Compound & System & Method & Enthalpy of mixing from the two-dimensional end members SnPt$_2$S$_2$Se$_4$ and SnPt$_2$S$_2$Te$_4$ of the same structure type [meV atom⁻¹] \\
\hline
SnPt$_2$S$_2$Te$_3$Se & two-dimensional crystal & DFT-PBEsol & 4.222 \\
SnPt$_2$S$_2$Te$_2$Se$_2$ & two-dimensional crystal & LAK & 3.469 \\